Simulation summary

Q: What does r2SCAN give for barium tetragermanate (BaGe₄O₉) (P-6c2, No. 188)?
A: The net magnetic moment μ is 0.00 μ_B/atom.

Q: What does HSE06 give for MgZnSe2 (Pna21)?
A: The theoretical minimum direct band gap is 3.13 eV.